Computed values

[PBEsol on HSE06 geometries] wurtzite GaN, N_Ga center, charge -2, spin 1, about C1 symmetry, nucleus: Ga with 4 N at 1.91 to 1.93 Å, 1.91 Å from the atom with the most spin (remark: the state is in doubt; the ground state is unsure; the isotropic part lacks core polarization): A_iso(⁶⁹Ga) = 218 MHz, axial hyperfine coupling constant b of ⁶⁹Ga (with A∥ = a + 2b) = 16.3 MHz
[PBEsol on HSE06 geometries] bixbyite In2O3, C_O–H_i center, charge 0, spin 1/2, about C1 symmetry, nucleus: In with 5 O at 2.14 to 2.22 Å and 1 C at 2.40 Å, 2.4 Å from the atom with the most spin (remark: this charge is never the stable one; the isotropic part lacks core polarization): Fermi contact hyperfine parameter a of ¹¹⁵In = -20.2 MHz, axial hyperfine parameter b for indium-115 (with A∥ = a + 2b) = 7.54 MHz
[LAK on r2SCAN geometries] amorphous In-Ga-Zn oxide (In:Ga:Zn = 1:3:2), In atom (with a share of the trapped electrons; neighbours O at 2.28, 2.30, 2.31 and 2.40 Å; nearest metal Ga at 2.81 Å; 3.18 Å from the defect) at interstitial H (charge -1; as a hydroxyl; nearest metals Zn at 2.7 Å, Ga at 2.7 Å, Ga at 2.9 Å, In at 2.9 Å and Ga at 3.2 Å) (remark: such values missed their lab check, which had only other elements; a learned potential made the glass; metals trap two of the electrons, and in HSE06 such forms are almost never as stable as charge +1): ¹¹⁵In quadrupolar coupling constant C_Q = -181 MHz, EFG tensor asymmetry = 0.18
[rev-vdW-DF2//r2SCAN+rVV10] fluorinated rutile SnO2(110) surface with F coverage of 9.3 nm⁻², reaction Sn* + 4 F* + 3 HNMe2(g) → Sn vacancy + SnF(NMe2)3(g) + 3 HF(g) at a top Sn atom (originally bonded to 5 O and 1 F), lateral cell area of 1.29 nm² (remark: r2SCAN+rVV10 missed its lab check on which materials etch; sensitive to the slab's thickness): energy change of the overall reaction per etched atom = 6.06 eV
[r2SCAN meta-GGA] a-InGaZnO (In:Ga:Zn = 1:3:6), O atom (bonded to 2 Ga and 1 Zn; 3.48 Å from the defect) at interstitial H (charge -1; as a hydroxyl; nearest metals Zn at 2.3 Å, Zn at 2.4 Å, Ga at 2.6 Å, Zn at 2.6 Å and In at 3.0 Å) (remark: not checked against measurements; a learned potential made the glass; metals trap two of the electrons, and in HSE06 such forms are almost never as stable as charge +1; includes a lasting rearrangement of the glass; without the cell's charged background, about 0.2 eV higher per unit of positive charge; with the core hole its sign may differ): initial-state O 1s core-level shift (CLS) from the mean O binding energy in the defect-free film = 0.21 eV, initial-state ΔBE(O 1s) vs. the same atom without the defect = -0.34 eV
[HISS] N on O's site near the interface of amorphous SiO2 on amorphous InGaZnO4, 3.0 Å into the amorphous InGaZnO4 from interface 1, at a site bonded to 1 Ga + 1 In + 2 Zn (remark: one site in one model; a metastable level in HSE06; the glass itself may hold the carrier; includes a wider rearrangement of the stack; not converged with the cell's size; an unsure charge correction; its depth differs with its charge; the same calculation in HSE06 missed its lab check): E(+4/+3) − EV, with EV of amorphous InGaZnO4 = 3.29 eV, E(+3/+2) − EV, with EV of amorphous InGaZnO4 = 3.05 eV
[HSE06+D3(BJ)//r2SCAN+rVV10] Mg_4 cluster on monolayer MoTe2, lowest total energy among the structures sampled, no cluster-surface reaction (remark: the same calculation in r2SCAN+rVV10 missed its lab check): cluster binding energy per atom vs. separated adatoms on the surface (positive = bound) = 0.43 eV, average binding energy per atom of the supported cluster, free-atom reference (positive = bound) = 0.91 eV, energy required to break up into separate 2- and 2-atom clusters on the surface = 0.98 eV
[r2SCAN+rVV10 on rev-vdW-DF2 geometries] clean Re(0001) single-crystal surface, ordered monolayer of the thiol C8H18S (R-SH → RS* + ½ H2, R = octyl), molecules packed at 3.81 per nm², 1 to a cell (remark: not checked against measurements): average reaction energy per adsorbate (uncoated surface and gas as reference, negative = favourable) = -2.93 eV, work function Φ of the uncoated substrate = 5.19 eV
[HSE06 hybrid DFT] zinc blende SiGe [F-43m], Fe_Si center, an ordered alloy, charge -2, spin 2, about Td symmetry, nucleus: Ge with 3 Si at 2.38 to 2.39 Å and 1 Fe at 2.43 Å, 2.43 Å from the atom with the most spin, mean of 4 alike (remark: the isotropic part lacks core polarization): isotropic ⁷³Ge hyperfine constant = -7.52 MHz, ⁷³Ge axial hyperfine parameter b (defined by A∥ = a + 2b) = -1.07 MHz
[r2SCAN with a full core hole] a-InGaZnO (In:Ga:Zn = 10:1:1), O atom (of a hydroxyl; neighbours In at 2.14 Å (which has 6 O), In at 2.25 Å (6 O), In at 2.30 Å (6 O); H at 0.989 Å; 0.99 Å from the defect) at interstitial H (charge +1; as a hydroxyl; nearest metals In at 2.4 Å, In at 2.6 Å, In at 2.7 Å, In at 2.8 Å and In at 3.1 Å), broadened by 1 eV, energy scale aligned to the experimental peak of ZnO (remark: such values missed their lab check; a learned potential made the glass): O K-edge absorption onset at a cross section of 0.25 Mb = 533.38 eV, centre of gravity of the oxygen K-edge X-ray absorption spectrum over 528–548 eV = 539.42 eV, O K-edge XAS peak position (1st of 3 peaks) = 536.4 eV, photon energy of O K-edge absorption peak 2 of 3 = 538.6 eV, O K-edge photoabsorption peak location (no. 3 of 3) = 540.7 eV
[HSE06 hybrid DFT] alpha-Al2O3 [R-3c], Ag on Al's site, charge 0, spin 1, about C3 symmetry, nucleus: Al with 6 O at 1.82 to 1.99 Å, 3.25 Å from the atom with the most spin, mean of 3 alike (remark: the isotropic part lacks core polarization): a_iso(²⁷Al) = -2.71 MHz, ²⁷Al dipolar hyperfine coupling b (A∥ = a_iso + 2b) = 0.39 MHz
[HISS] a Ga vacancy with added H near the interface of Al2O3 on As-terminated In0.5Ga0.5As(001), 5.4 Å into the In0.5Ga0.5As from interface 1, the upper As-terminated (001) face of In0.5Ga0.5As against Al2O3 (remark: one site in one model; a metastable level in HSE06; includes a wider rearrangement of the stack; the same calculation in HSE06 missed its lab check): (+2/+1) charge transition level above the VBM of In0.5Ga0.5As = 0.37 eV, (+1/0) charge transition level above the VBM of In0.5Ga0.5As = 0.26 eV, (0/-1) charge transition level above the VBM of In0.5Ga0.5As = 0.41 eV
[RPBE//rev-vdW-DF2] the reaction Mo(NH3)I2* → Mo(NH3)I* + I* on Mo/N-terminated β-Mo2N(001) (remark: the saddle has no imaginary mode on a rigid slab; the saddle is mainly another motion than the bond's breaking): activation energy from the adsorbed reactant = 0.03 eV
[LAK on r2SCAN geometries] a-InGaZnO (In:Ga:Zn = 3:1:2), O atom (bonded to 3 In and 1 Ga; 3.85 Å from the defect) at an O vacancy holding one H (charge -1; as H on metal; the missing O was bonded to 1 In and 2 Zn; nearest metals Zn at 1.8 Å, Zn at 2.0 Å, In at 2.1 Å, In at 3.3 Å and Ga at 3.4 Å) (remark: such values missed their lab check; a learned potential made the glass; it may ionize in a larger cell; metals trap two of the electrons, and in HSE06 such forms are almost never as stable as charge +1): ¹⁷O QCC (C_Q) = -2.22 MHz
[r2SCAN meta-GGA] amorphous oxide of In and Ga in the atomic ratio 3:1, O atom (bonded to 2 In and 1 Ga; 3.69 Å from the defect) at an O vacancy holding one H (charge -1; as H on metal; the missing O was bonded to 2 In and 2 Ga; nearest metals Ga at 1.8 Å, In at 2.3 Å, In at 2.6 Å, Ga at 3.4 Å and Ga at 3.5 Å) (remark: not checked against measurements; a learned potential made the glass; the structure isn't a minimum in HSE06; it may ionize in a larger cell; metals trap two of the electrons, and in HSE06 such forms are almost never as stable as charge +1; includes a lasting rearrangement of the glass; without the cell's charged background, about 0.2 eV higher per unit of positive charge; with the core hole its sign may differ): initial-state O 1s core-level shift (CLS) from the mean O binding energy in the defect-free film = 0.20 eV, initial-state ΔBE(O 1s) vs. the same atom without the defect = 0.27 eV
[PBEsol ΔSCF on HSE06 geometries] amorphous Al2O3 film on a β-Ga2O3(-201) substrate, Al atom (bonded to 4 O at 1.75 to 1.87 Å; 2.4 Å from the defect's centre; 0.1 Å into the amorphous Al2O3 from the interface) at an O vacancy with added H (charge +3; 1.6 Å into the amorphous Al2O3 from the interface) in a stack (remark: atoms' shifts narrowly missed their lab check; one small model of the interface; the glass has partly ordered; includes a wider rearrangement of the stack; atoms move off their sites; the passivant doesn't stay bonded at the defect; the frozen core made Al's shifts 12% off in test molecules): aluminum 2p binding energy minus its average over the interior of the amorphous Al2O3 lacking the defect = 0.78 eV, initial-state contribution to the Al 2p core-level shift relative to the mean line position inside defect-free amorphous Al2O3 = 0.93 eV, core-hole screening part of the aluminum 2p XPS peak shift from the mean position inside the defect-free amorphous Al2O3 layer = -0.15 eV
[r2SCAN+rVV10] (2×2)-O/Ru(0001) (0.25 ML, hcp hollow), Hf atom (bonded to 4 N, and to O of the surface) of intact adsorbed Hf(NEt2)4, areal coverage of 0.57 per square nanometer: d_min(Hf–N) = 2.06 Å, d_max(Hf–N) = 2.11 Å, adsorbate–substrate bond distance d(Hf–O) = 2.28 Å, vertical offset Δz from the highest non-H atom of the pre-adsorption surface = 2.4 Å
[r2SCAN+rVV10] hydroxylated monoclinic HfO2(-111) slab carrying 2.3 bridging and 2.3 terminal OH groups per square nanometer, band of the bend of OH bonded to two Hf (mixed with the motion of the slab's own bonds; the 5th highest in wavenumber of 5 such; one mode per cell) at the reacting site before the step O-H* + RuCp2 → O-Ru(C5H5)* + CpH, lateral cell size 1.3 nm² (remark: not checked against measurements): integrated IR absorption intensity per cell, polarised along the surface normal = 21 km/mol
[HSE06 hybrid DFT] cubic Mg3CdTe4 [P-43m], Pb_Mg center, chemically ordered alloy: dNN(Pb–Te) at q = +2 = 2.86 Å, displacement of Pb from the lattice site in charge state +2 = 0.01 Å
[r2SCAN with HSE06 band edges] cubic Ga3AlP4 [P-43m], W_i center, ordered phase of the alloy, optimal growth conditions for incorporation, W chemical potential 0 eV relative to its elemental reference (remark: a lower state may be missing; an unsure finite-size correction; not checked against measurements): ΔEf(q = +3) with the Fermi energy at the VBM = 3.03 eV
[r2SCAN meta-GGA] amorphous oxide of In and Ga in the atomic ratio 2:1, H atom (neighbours Ga at 1.59 Å (which has 3 O), In at 2.16 Å (5 O); nearest O at 2.31 and 2.36 Å) at an O vacancy with one H 2.7 Å away (charge 0; as H on metal; the missing O was bonded to 2 In and 2 Ga; the metals nearest to the vacant site are In at 1.9 Å, Ga at 2.1 Å, In at 2.2 Å, Ga at 2.5 Å and Ga at 3.6 Å) (remark: not checked against measurements; a learned potential made the glass; this form is never the stable one in HSE06): ¹H a_iso = 84.6 MHz, smallest-magnitude principal value of the ¹H hyperfine tensor = 81.6 MHz, ¹H A-tensor principal value (middle by absolute value) = 82.6 MHz, ¹H hyperfine coupling tensor principal component (largest in magnitude) = 89.6 MHz
[HSE06 hybrid DFT] cubic Y2O3 [Ia-3], Al on Y's site next to a vacancy of Y, in its lowest form at each charge (remark: not checked against measurements): lower bound over defect orientations of the formation energy change per unit tensile biaxial strain in the (001) plane, charge -3, Fermi level at VBM = -132 meV/%, maximum dE_f/dε over defect orientations for biaxial tensile strain in the (001) plane, q = -3, EF at the VBM = 7 meV/%, strain derivative of the defect formation energy for uniaxial stress along [110] (tensile strain positive), charge state -3, EF at the VBM, minimum over defect orientations = -134 meV/%, formation energy change per unit tensile strain under [110] uniaxial stress, highest value over orientations, q = -3, EF at the valence band maximum = 88 meV/%
[PBE0-D3(BJ)//ωB97X-D3(BJ)] gas-phase dissociation V(NtBu)I3 → V(NtBu)I2 + I (remark: not checked against measurements; the double hybrid and the other functionals disagree): BDE(0 K) = 2.17 eV
[harmonic transition-state theory on r2SCAN+rVV10//rev-vdW-DF2] CHCHCCH(O)CH2CH2CC* + O* → CCHCCH(O)CH2CH2CC* + OH* on Ir(100) (remark: the same calculation in rev-vdW-DF2 missed its lab check on barriers): lg(kf/s⁻¹) at 200 °C, site-normalised, unit coverages = 5.5, lg(kf/s⁻¹) at 300 °C, site-normalised, unit coverages = 6.8, lg(kf/s⁻¹) at 400 °C, site-normalised, unit coverages = 7.8, log10 kb (s⁻¹ per site, unit coverages) at 300 °C = 8.3
[r2SCAN+rVV10] wurtzite AlN with 25% Sr and 25% Hf on the cation sublattice, zero stress, one Al24Sr12Hf12N48 SQS supercell, coherent switching path through the planar layered-hexagonal structure (remark: this method missed its lab check; real films switch at far lower fields): Ec (intrinsic, max. path slope, forward) = 32.8 MV/cm, intrinsic coercive field from the maximum slope of the switching path, backward = 20.7 MV/cm
[HISS] O vacancy in the near-interface region of SiO2 on polar-face Al0.25Ga0.75N, 5.9 Å into the amorphous SiO2 from interface 1, the metal face, (0001), of Al0.25Ga0.75N against SiO2, total charge +1, reaction: among the atoms of Si-H-Si, a step that breaks O-Si and Si-H and forms Ga-O and O-H (remark: one path at one site in one model; a more direct path may be much lower; may include a change elsewhere in the stack; more than one step, with one saddle converged; not checked against measurements): ETS − EIS = 3.86 eV, activation energy of the reverse reaction = 0.59 eV
[r2SCAN+rVV10] single iron atom on the (111) face of palladium (remark: this method missed its lab check on metal adatoms; the slab's magnetism may be an artefact): adsorption energy referenced to the isolated gas-phase atom (negative if bound) = -4.224 eV
[ωB97M(2) with measured sublimation enthalpies and rev-vdW-DF2's formation energy of the solid] reaction Ni(PF3)4(g) + SiH3Cl(g) → NiSi(s) + 4 PF3(g) + H2(g) + HCl(g) (remark: the same calculation in ωB97M-V missed its lab check): ΔHr at 298 K = 3.28 eV
[HSE06 ΔSCF] amorphous In3GaZn2O8 with an amorphous HfO2 overlayer, O atom (bonded to 2 Hf at 2.00 to 2.06 Å and 1 Zn at 2.01 Å; 1.0 Å from the defect's centre; 0.9 Å into the amorphous HfO2 from the interface) at an O vacancy (charge +2; 0.1 Å into the amorphous HfO2 from the interface) in a stack (remark: atoms' shifts narrowly missed their lab check; one small model of the interface; includes a wider rearrangement of the stack; atoms move off their sites): O 1s BE shift vs. the same atom without the defect = 0.88 eV
[HSE06 ΔSCF on r2SCAN geometries] amorphous oxide of Ga and Zn in the atomic ratio 1:5, Zn atom (neighbours O at 1.83, 1.88 and 1.90 Å; nearest metal Zn at 2.90 Å; 2.32 Å from the defect) at an O vacancy (charge +2; the missing O was bonded to 4 Zn; nearest metals Zn at 1.9 Å, Zn at 2.0 Å, Zn at 2.3 Å, Zn at 2.4 Å and Ga at 2.9 Å) (remark: not checked against measurements; a learned potential made the glass; without the cell's charged background, about 0.2 eV higher per unit of positive charge): Zn 2p core-level binding energy shift relative to the Zn average in the defect-free film = 0.95 eV
[r2SCAN meta-GGA] added oxygen atom in amorphous WSi2, cell average, transition state limiting the easiest long-range path (remark: a learned potential made the glass): number of host atoms coordinating O = 3.3
[RPBE//rev-vdW-DF2] reaction SiH3CH3* → SiH2CH3* + H* on Si-terminated MnP-type RhSi(011) (axes b < a < c) precovered with 4.4 PF3 per nm², simulation cell of 1.58 nm² in the surface plane (remark: any barrier to entering the layer is left out): TS energy vs. gas-phase reactant = 0.92 eV